Computed values

formula & space group & case & theory & remark & energy relative to the Amm2 order [meV/atom] \\
\hline
WMoO5 & C2/m & C2/m order with 71% unlike pairs & PET-OMat-S (machine-learned potential) & - & 6.409 \\
BaSrZr2O6 & I4/mmm & - & PET-OMat-S (machine-learned potential) & - & 3.307 \\
KLaTi2O6 & Fm-3m & - & DFT-PBEsol & - & 54.71 \\
BaSrTi2O6 (BST 50/50) & P4/mmm & - & DFT-r2SCAN & doubtful: it includes the strain energy of another functional's geometry & 5.504 \\
HfZr3O8 & P-42m & - & SevenNet-0+D3(BJ) (machine-learned potential) & - & -0.811 \\
Ta3CN2 & Imm2 & - & PET-OMat-S (machine-learned potential) & - & 4.466 \\
In2Ga2P3Sb & Cmm2 & Ima2 order & DFT-PBE & doubtful: it includes the strain energy of another functional's geometry & -2.409 \\
PbSi3C4 & P-43m & - & PBE+D3(BJ) & doubtful: it includes the strain energy of another functional's geometry & -36.06 \\
Ga4NPAs2 & P-42m & Imm2 order with 100% unlike pairs & PW91 & doubtful: it includes the strain energy of another functional's geometry & -18.70 \\
BAl3As4 & P-43m & - & PW91 & doubtful: it includes the strain energy of another functional's geometry & -22.84 \\
Al4P3As & Pm & - & GFN1-xTB (tight binding) & - & 0.640 \\
WCr2B3 & C2/m & - & PBE+rVV10L & doubtful: it includes the strain energy of another functional's geometry & 9.686 \\